DFT results

* Pca21 HfO2(100) on Fm-3m TaC(100): r2SCAN+rVV10 (remark: an idealized interface; this method failed its lab check) inverse interface capacitance with frozen ions 0.4 m²/F, added equivalent oxide thickness with frozen ions 0.1 Å